Sn₄Ni in P3₁21 by r²SCAN -> elastic constant C33 109.3 GPa, elastic constant C44 27.63 GPa, Poisson's ratio (Voigt–Reuss–Hill average) 0.322, speed of sound (longitudinal, polycrystalline) 3.636 km/s, speed of sound (shear waves, polycrystal) 1.863 km/s, Debye temperature from elastic constants 218.8 K
Pb4SSe3 in R-3m by PBEsol -> elastic constant C33 79.30 GPa, elastic constant C44 48.98 GPa, Poisson's ratio (Voigt–Reuss–Hill average) 0.265, speed of sound (longitudinal, polycrystalline) 3.428 km/s, speed of sound (shear waves, polycrystal) 1.938 km/s, Debye temperature from elastic constants 212.1 K
PbMg₂Cl₆ in P3̄1m by HSE06 -> elastic constant C33 46.08 GPa, elastic constant C44 19.10 GPa, Poisson's ratio (Voigt–Reuss–Hill average) 0.315, speed of sound (longitudinal, polycrystalline) 4.131 km/s, speed of sound (shear waves, polycrystal) 2.147 km/s, Debye temperature from elastic constants 243.3 K
AlZr₂O in P6₃/mmc by HSE06 -> elastic constant C33 244.1 GPa, elastic constant C44 109.4 GPa, Poisson's ratio (Voigt–Reuss–Hill average) 0.246, speed of sound (longitudinal, polycrystalline) 6.853 km/s, speed of sound (shear waves, polycrystal) 3.975 km/s, Debye temperature from elastic constants 523.0 K
GaSc₄C₂Sb in P6̄m2 by PBEsol -> elastic constant C33 190.8 GPa, elastic constant C44 57.27 GPa, Poisson's ratio (Voigt–Reuss–Hill average) 0.235, speed of sound (longitudinal, polycrystalline) 6.238 km/s, speed of sound (shear waves, polycrystal) 3.670 km/s, Debye temperature from elastic constants 470.0 K
Cs2InBr5 in P4/mmm by LDA -> elastic constant C33 51.53 GPa, elastic constant C44 5.43 GPa, Poisson's ratio (Voigt–Reuss–Hill average) 0.305, speed of sound (longitudinal, polycrystalline) 2.416 km/s, speed of sound (shear waves, polycrystal) 1.281 km/s, Debye temperature from elastic constants 127.6 K
V4InC2As in P-6m2 by HSE06 -> elastic constant C33 333.3 GPa, elastic constant C44 148.4 GPa, Poisson's ratio (Voigt–Reuss–Hill average) 0.239, speed of sound (longitudinal, polycrystalline) 7.086 km/s, speed of sound (shear waves, polycrystal) 4.149 km/s, Debye temperature from elastic constants 594.4 K
Ta3V2CN4 in P3m1 by PBEsol -> elastic constant C33 851.8 GPa, elastic constant C44 214.2 GPa, Poisson's ratio (Voigt–Reuss–Hill average) 0.225, speed of sound (longitudinal, polycrystalline) 7.342 km/s, speed of sound (shear waves, polycrystal) 4.373 km/s, Debye temperature from elastic constants 670.8 K
Bi₅SnBa₂ in I4mm by PBEsol -> elastic constant C33 44.05 GPa, elastic constant C44 23.29 GPa, Poisson's ratio (Voigt–Reuss–Hill average) 0.293, speed of sound (longitudinal, polycrystalline) 2.573 km/s, speed of sound (shear waves, polycrystal) 1.392 km/s, Debye temperature from elastic constants 144.7 K
ordered SrCd₀.₅Zn₀.₅OS in P3m1, cell parameters taken from Ba₂CdZnO₂S₂ by r2SCAN+rVV10 -> elastic constant C33 63.87 GPa, elastic constant C44 21.35 GPa, Poisson's ratio (Voigt–Reuss–Hill average) 0.246, speed of sound (longitudinal, polycrystalline) 4.108 km/s, speed of sound (shear waves, polycrystal) 2.383 km/s, Debye temperature from elastic constants 279.4 K
Al5As4P in I-4 by HSE06 -> elastic constant C33 121.1 GPa, elastic constant C44 59.14 GPa, Poisson's ratio (Voigt–Reuss–Hill average) 0.258, calculated Vickers hardness (empirical relation) 6.935 GPa, speed of sound (longitudinal, polycrystalline) 6.376 km/s, speed of sound (shear waves, polycrystal) 3.643 km/s
BaS in P6₃/mmc by HSE06 -> elastic constant C33 101.3 GPa, elastic constant C44 23.51 GPa, Poisson's ratio (Voigt–Reuss–Hill average) 0.272, speed of sound (longitudinal, polycrystalline) 4.107 km/s, speed of sound (shear waves, polycrystal) 2.297 km/s, Debye temperature from elastic constants 239.0 K
ZnSc₂LuN in P4/mmm by PBEsol+U+D3(BJ) -> elastic constant C33 253.5 GPa, elastic constant C44 80.97 GPa, Poisson's ratio (Voigt–Reuss–Hill average) 0.211, speed of sound (longitudinal, polycrystalline) 5.754 km/s, speed of sound (shear waves, polycrystal) 3.482 km/s, Debye temperature from elastic constants 447.5 K
PtV₈ in I4/mmm by r²SCAN -> elastic constant C33 298.1 GPa, elastic constant C44 57.16 GPa, Poisson's ratio (Voigt–Reuss–Hill average) 0.354, speed of sound (longitudinal, polycrystalline) 6.039 km/s, speed of sound (shear waves, polycrystal) 2.870 km/s, Debye temperature from elastic constants 404.8 K
W₂Ta₃ in I4/mmm by PBEsol -> elastic constant C33 353.0 GPa, elastic constant C44 61.32 GPa, Poisson's ratio (Voigt–Reuss–Hill average) 0.373, speed of sound (longitudinal, polycrystalline) 4.327 km/s, speed of sound (shear waves, polycrystal) 1.949 km/s, Debye temperature from elastic constants 255.8 K [experiment: Ta0.60W0.40 (alloy, A2 (bcc), Im-3m): Debye temperature 291 K (calorimetric, low-temperature limit)]
TlKBr₂ in R3̄m, cell parameters taken from KTlI₂ by N12 -> elastic constant C33 12.25 GPa, elastic constant C44 2.75 GPa, Poisson's ratio (Voigt–Reuss–Hill average) 0.214, speed of sound (longitudinal, polycrystalline) 1.596 km/s, speed of sound (shear waves, polycrystal) 0.962 km/s, Debye temperature from elastic constants 89.33 K